Computed values

Q: What does r²SCAN give for Sc5Si3 in I4/mcm?
A: The bulk modulus B is 88 GPa.

Task: estimate the r²SCAN result for Zr6CrAl2 in P-62m.
Answer: bulk modulus B 92 GPa

Q: What does r²SCAN give for BiInF6 in R-3?
A: The bulk modulus B is 11 GPa.

Q: What does r²SCAN+U give for Ba4Nb3VO12 in Im-3m?
A: The bulk modulus B is 159 GPa.